First-principles data

compound  symmetry  case  method  remark  oxygen-17 hyperfine interaction tensor eigenvalue closest to zero [MHz]  oxygen-17 hyperfine interaction tensor eigenvalue with the middle absolute value [MHz]  ¹⁷O principal hyperfine coupling constant (largest in magnitude) [MHz]  A_iso^core(¹⁷O) [MHz]
monoclinic HfO2  -  Sc–Ti defect pair (Sc_Hf–Ti_Hf), charge 0, spin 1/2, about C1 symmetry, nucleus: O with 2 Hf at 2.04 to 2.05 Å and 1 Sc at 2.12 Å, 2.7 Å from the atom with the most spin  HSE06  a lower, rearranged state exists  1.12  1.48  -25.4  7.44
HfZrO4  Pc  Ta on Hf's site, polar orthorhombic phase, Hf and Zr in alternate (001) planes, charge -1, spin 1, about C1 symmetry, nucleus: O with 1 Hf at 2.09 Å, 1 Zr at 2.10 Å and 1 Ta at 2.11 Å, 2.11 Å from the atom with the most spin  HSE06  -  2.29  3.66  6.13  0.08
monoclinic ZrO2  P21/c, #14  substitutional Mn on the Zr site (Mn_Zr), charge 0, spin 3/2, about C1 symmetry, nucleus: O with 1 Mn at 1.84 Å and 2 Zr at 2.10 to 2.18 Å, 1.84 Å from the atom with the most spin  HSE06  -  -2.93  -4.82  10.8  0.03
alpha-Al2O3  R-3c  interstitial Ni, charge -1, spin 1/2, about C1 symmetry, nucleus: O with 4 Al at 1.79 to 2.15 Å, 2.72 Å from the atom with the most spin  HSE06  this charge is never the stable one  -78.0  -78.3  -88.8  1.09